Compound & Symmetry & Case & Theory & Remark & Surface energy per unit area [J/m2] \\
\hline
SnLa$_{2}$ (10$\bar{1}$0) surface & P6$_{3}$/mmc & 9.8 Å thick layer & PET-MAD-S 1.6 (machine-learned potential) & - & 1.0 \\
Li$_{6}$AgZn & R-3m, No. 166 & (10-10) surface, film 6.5 angstroms in thickness & DFT-PBE & doubtful: it includes the strain energy of another functional's geometry & 0.8 \\
rocksalt lead monoselenide (001) surface & - & 12.2 Å thick layer & DFT-PBE & - & 0.2 \\
Pd$_{4}$LaSrAs$_{4}$ (010) surface & C2/m & 6.5 Å thick layer & DFT-PBE & doubtful: it includes the strain energy of another functional's geometry & 1.0 \\